compound & symmetry & method & CBM effective mass [m_e] \\
\hline
NaNpGeO$_{5}$ & No. 15 & r²SCAN & 12.00 \\